Computed values

Q: What does r2SCAN give for Cd4BeSeTe4 (space group I-4m2) (remark: without LO-TO splitting)?
A: The top zone-centre optical mode is 422 cm^-1.